First-principles data

[r2SCAN+rVV10] clean Si₀.₅Ge₀.₅(100)-p(2×2) with buckled dimers, surface Si atom (bonded to 2 Ge, and to O and Ru of the adsorbate; 0.1 Å below the adsorbate-free surface's top heavy atom) beside reacted RuO4 (split into ORu (on Ge and Si), 2 × O (on Ge and Si) and O (on Si)), adsorbed at an areal density of 0.82/nm² (remark: one random arrangement of the alloy; other products may be lower): min. Si-Ge bond distance = 2.60 Å, d_max(Si–Ge) = 2.66 Å, distance from surface Si to the bonded O atom of the adsorbate = 1.66 Å, distance from surface Si to the bonded Ru atom of the adsorbate = 2.23 Å